First-principles data

Sr<sub>2</sub>Pt(OH)<sub>8</sub> (space group P2<sub>1</sub>/c, no. 14); DFT (r2SCAN); gap slope with pressure: 6.3 meV/GPa; computed gap slope with log volume: -0.37 eV; computed least direct gap slope with log volume: -0.30 eV; hydrostatic bulk modulus: 59.3 GPa
Dy2S3 (space group Pnma); DFT (r2SCAN) (remark: 4f levels left out); gap slope with pressure: -25.6 meV/GPa; computed gap slope with log volume: 2.22 eV; computed least direct gap slope with log volume: 2.48 eV; hydrostatic bulk modulus: 86.6 GPa
Na<sub>8</sub>SnSb<sub>4</sub> (space group Fd-3m, no. 227); r2SCAN+rVV10; gap slope with pressure: -9.7 meV/GPa; computed gap slope with log volume: 0.21 eV; computed least direct gap slope with log volume: 0.31 eV; hydrostatic bulk modulus: 21.6 GPa
SbBO3 (space group Cc); r2SCAN+rVV10; gap slope with pressure: -0.7 meV/GPa; computed gap slope with log volume: 0.02 eV; computed least direct gap slope with log volume: -0.49 eV; hydrostatic bulk modulus: 25.9 GPa
Ca<sub>3</sub>Al<sub>2</sub>(SO<sub>4</sub>)(OH)<sub>2</sub>F<sub>8</sub>·2H<sub>2</sub>O (space group C2/c, no. 15); DFT (r2SCAN); gap slope with pressure: 107 meV/GPa; computed gap slope with log volume: -6.94 eV; computed least direct gap slope with log volume: -7.00 eV; hydrostatic bulk modulus: 65.0 GPa
CsSO<sub>3</sub>F (space group P2<sub>1</sub>/c, no. 14); DFT (r2SCAN); gap slope with pressure: 186 meV/GPa; computed gap slope with log volume: -3.16 eV; computed least direct gap slope with log volume: -3.12 eV; hydrostatic bulk modulus: 17.0 GPa
Ba<sub>2</sub>NiF<sub>6</sub> (space group I4/mmm, no. 139); r2SCAN+U; gap slope with pressure: -7.6 meV/GPa; computed gap slope with log volume: 0.52 eV; computed least direct gap slope with log volume: 0.30 eV; log moment slope with log volume: 0.02; hydrostatic bulk modulus: 68.2 GPa
C<sub>24</sub>H<sub>38</sub>Cu<sub>4</sub>I<sub>6</sub>N<sub>4</sub>O<sub>4</sub> (space group P-1, no. 2); r2SCAN+rVV10; gap slope with pressure: 95.2 meV/GPa; computed gap slope with log volume: -1.20 eV; computed least direct gap slope with log volume: -1.20 eV; hydrostatic bulk modulus: 12.6 GPa
Mn<sub>2</sub>(PO<sub>4</sub>)(P<sub>2</sub>O<sub>7</sub>) (space group P-1, no. 2); r2SCAN+U; gap slope with pressure: 7.0 meV/GPa; computed gap slope with log volume: -0.54 eV; computed least direct gap slope with log volume: -0.94 eV; log moment slope with log volume: 0.25; hydrostatic bulk modulus: 77.2 GPa
Ca<sub>2</sub>LaMoO<sub>6</sub> (space group P-1, no. 2); r2SCAN+U; gap slope with pressure: -7.1 meV/GPa; computed gap slope with log volume: 0.85 eV; computed least direct gap slope with log volume: 1.22 eV; log moment slope with log volume: 0.32; hydrostatic bulk modulus: 119 GPa
SrSeF<sub>6</sub> (space group R-3m, no. 166); DFT (r2SCAN); gap slope with pressure: -10.1 meV/GPa; computed gap slope with log volume: 0.64 eV; computed least direct gap slope with log volume: 0.51 eV; hydrostatic bulk modulus: 63.2 GPa
TiVSe<sub>3</sub> (space group R-3, no. 148); DFT (r2SCAN); gap slope with pressure: -39.9 meV/GPa; computed gap slope with log volume: 2.91 eV; computed least direct gap slope with log volume: 2.74 eV; log moment slope with log volume: 0.85; hydrostatic bulk modulus: 72.8 GPa
gamma-CuBr; DFT (r2SCAN); gap slope with pressure: 38.5 meV/GPa; computed gap slope with log volume: -1.91 eV; computed least direct gap slope with log volume: -1.91 eV; hydrostatic bulk modulus: 49.7 GPa; vs measured: bulk modulus 39 GPa (zincblende)
C9H11FN2O3 (space group P-1); r2SCAN+rVV10; gap slope with pressure: -57.0 meV/GPa; computed gap slope with log volume: 0.72 eV; computed least direct gap slope with log volume: 0.75 eV; hydrostatic bulk modulus: 12.7 GPa
Cu<sub>2</sub>FeInTe<sub>4</sub> (space group I-4, no. 82); r2SCAN+rVV10; gap slope with pressure: -20.3 meV/GPa; computed gap slope with log volume: 1.12 eV; log moment slope with log volume: 0.24; hydrostatic bulk modulus: 55.1 GPa
CaLaAgTe<sub>3</sub> (space group P2<sub>1</sub>/m, no. 11); r2SCAN+rVV10; gap slope with pressure: -57.0 meV/GPa; computed gap slope with log volume: 2.25 eV; computed least direct gap slope with log volume: 1.78 eV; hydrostatic bulk modulus: 39.4 GPa
MgTa<sub>2</sub>(P<sub>2</sub>O<sub>7</sub>)<sub>3</sub> (space group P2<sub>1</sub>/c, no. 14); DFT (r2SCAN); gap slope with pressure: 77.4 meV/GPa; computed gap slope with log volume: -2.64 eV; computed least direct gap slope with log volume: -1.73 eV; hydrostatic bulk modulus: 34.0 GPa
ordered Ga<sub>1.5</sub>Al<sub>0.5</sub>O<sub>3</sub> (space group R-3, no. 148); DFT (r2SCAN); gap slope with pressure: 47.0 meV/GPa; computed gap slope with log volume: -11.3 eV; computed least direct gap slope with log volume: -11.6 eV; hydrostatic bulk modulus: 240 GPa
CsLa(CO<sub>3</sub>)<sub>2</sub> (space group C2/c, no. 15); DFT (r2SCAN); gap slope with pressure: 70.7 meV/GPa; computed gap slope with log volume: -3.26 eV; computed least direct gap slope with log volume: -3.26 eV; hydrostatic bulk modulus: 46.2 GPa
C6H9GdO9 (space group P21); r2SCAN+rVV10; gap slope with pressure: 73.5 meV/GPa; computed gap slope with log volume: -1.79 eV; computed least direct gap slope with log volume: -1.84 eV; log moment slope with log volume: 0.00; hydrostatic bulk modulus: 24.3 GPa
alpha-NaFeO2-type SrHfN<sub>2</sub>; DFT (r2SCAN); gap slope with pressure: -10.6 meV/GPa; computed gap slope with log volume: 1.77 eV; computed least direct gap slope with log volume: 2.05 eV; hydrostatic bulk modulus: 168 GPa
Fr<sub>2</sub>TlBiI<sub>6</sub> (space group Fm-3m, no. 225); r2SCAN+rVV10; gap slope with pressure: -325 meV/GPa; computed gap slope with log volume: 5.07 eV; computed least direct gap slope with log volume: 5.07 eV; hydrostatic bulk modulus: 15.6 GPa
orthorhombic BiTaO<sub>4</sub>; DFT (r2SCAN); gap slope with pressure: 14.7 meV/GPa; computed gap slope with log volume: -1.54 eV; computed least direct gap slope with log volume: -1.74 eV; hydrostatic bulk modulus: 105 GPa
CuNi2Ti3(PO4)6 (space group P1); r2SCAN+U; gap slope with pressure: 1.1 meV/GPa; computed gap slope with log volume: -0.16 eV; computed least direct gap slope with log volume: -0.16 eV; log moment slope with log volume: -0.04; hydrostatic bulk modulus: 138 GPa
C<sub>9</sub>H<sub>10</sub>NO<sub>12</sub>Pr (space group P-1, no. 2); r2SCAN+rVV10 (remark: 4f levels left out); gap slope with pressure: -34.6 meV/GPa; computed gap slope with log volume: 1.00 eV; computed least direct gap slope with log volume: 0.90 eV; hydrostatic bulk modulus: 28.9 GPa
wurtzite-derived Zn<sub>3</sub>WN<sub>4</sub>; DFT (r2SCAN); gap slope with pressure: 24.3 meV/GPa; computed gap slope with log volume: -3.93 eV; hydrostatic bulk modulus: 162 GPa
olivine Fe<sub>2</sub>SiS<sub>4</sub>; DFT (r2SCAN); gap slope with pressure: -24.3 meV/GPa; computed gap slope with log volume: 1.69 eV; computed least direct gap slope with log volume: 0.99 eV; log moment slope with log volume: 0.22; hydrostatic bulk modulus: 69.5 GPa
Rb<sub>4</sub>RhGeCl<sub>12</sub> (space group P4/mmm, no. 123); r2SCAN+rVV10; gap slope with pressure: -34.0 meV/GPa; computed gap slope with log volume: 0.64 eV; log moment slope with log volume: 0.33; hydrostatic bulk modulus: 18.9 GPa
C12H8CdN2O5 (space group P-1); r2SCAN+rVV10; gap slope with pressure: -80.4 meV/GPa; computed gap slope with log volume: 2.16 eV; computed least direct gap slope with log volume: 2.19 eV; hydrostatic bulk modulus: 26.9 GPa
Tl<sub>2</sub>TcI<sub>4</sub>Br<sub>2</sub> (space group C2/m, no. 12); r2SCAN+rVV10; gap slope with pressure: -54.1 meV/GPa; computed gap slope with log volume: 1.10 eV; computed least direct gap slope with log volume: 1.08 eV; log moment slope with log volume: 0.24; hydrostatic bulk modulus: 20.4 GPa
ordered Cd<sub>0.5</sub>Zn<sub>0.5</sub>O (space group P-4m2, no. 115); DFT (r2SCAN); gap slope with pressure: 0.4 meV/GPa; computed gap slope with log volume: -0.05 eV; computed least direct gap slope with log volume: -0.05 eV; hydrostatic bulk modulus: 126 GPa
CrAsS (space group Pca21); DFT (r2SCAN); gap slope with pressure: 36.6 meV/GPa; computed gap slope with log volume: -3.64 eV; log moment slope with log volume: 0.48; hydrostatic bulk modulus: 99.5 GPa